Calculated properties

RPBE run on Cl substituting for Ni at the Σ3 (112)[1-10] symmetric tilt grain boundary in NiAl with the CsCl structure, areal solute density 1/0.80 nm⁻² (remark: not checked against measurements) finished: energy of the solute at its most stable segregation site minus that on a substitutional site in bulk NiAl = -0.53 eV